Within r2SCAN+rVV10 with HSE06 band edges, the ScCl₃(0001)/hexagonal MoS₂(0001) interface is found to have a valence-band offset (ScCl₃ minus MoS₂) of -3.19 eV and a conduction-band offset (ScCl₃ minus MoS₂) of 0.517 eV.